First-principles data

According to DFT (PBEsol), TiNbP2 (P-3m1) has a heat of formation of -1.11 eV/atom.